{"compound": "Ni2InSb", "space_group": "Pmn21", "method": "DFT (PBEsol)", "remark": "doubtful: it includes the strain energy of another functional's geometry", "ΔH_f [eV/atom]": -0.2}
{"compound": "Ni3Al4", "space_group": "C2/m", "method": "DFT (PBE)", "ΔH_f [eV/atom]": -0.4}
{"compound": "AlYO3", "space_group": "P3m1", "lab value": "AlYO3 (perovskite, Pnma): formation enthalpy = -1813.4 kJ/mol (298 K)", "method": "MACE-MPA-0+D3(BJ) (machine-learned potential)", "remark": "doubtful: it relaxed to a cell whose proportions differ from the given one's by over 8%", "ΔH_f [eV/atom]": -3.2}
{"compound": "Ru2CSi", "space_group": "P21", "method": "DFT (PBE)", "remark": "doubtful: it includes the strain energy of another functional's geometry", "ΔH_f [eV/atom]": 0.1}